First-principles data

At the r2SCAN+rVV10 level, Ta(NtBu)(NEt2)3 adsorbed on bare Ru(0001) (coverage 0.63 per nm², intact) shows an adsorbate net charge from Bader analysis of -0.28 e and a ΔΦ of -1.81 eV.
According to rev-vdW-DF2, CH3CH2C(O)CHCHCHCH on Mo(110) has a q_ads (Bader) of -2.05 e, a work-function difference between the surface with and without the adsorbate, one adsorbate per 1.12 nm² of -0.77 eV and a highest harmonic wavenumber of the adsorbate of 3036 1/cm.
According to r2SCAN+rVV10, α-cristobalite SiO2(101) (4.9 single silanols per nm²) with adsorbed Si(NCO)4 (associative (non-dissociative) adsorption at 0.61 nm⁻²) has an adsorbate net charge from Bader analysis of 0.02 e and an adsorption-induced change in vacuum level, ΔE_vac of -0.31 eV.